Q: What does r2SCAN-D4//ωB97X-D3(BJ) give for the gas-phase dissociative electron attachment e⁻ + Hf(NMe2)2(OEt) → Hf(NMe2)(OEt)⁻ + NMe2 (remark: not checked against measurements)?
A: The 0 K thermochemical limit for the reaction is 3.60 eV.

Task: estimate the r2SCAN + spin-orbit coupling result for Pd5ZnP (P4/mmm, no. 123) (r2SCAN-optimized geometry).
Answer: ρ₀λ product along a (constant mean free path approximation) 17.7 ×10⁻¹⁶ Ω m², ρ₀λ product along c (constant mean free path approximation) 12.2 ×10⁻¹⁶ Ω m² and resistivity scaling figure of merit ρλ (constant-λ approximation, from orientation-averaged σ) 15.4 ×10⁻¹⁶ Ω m²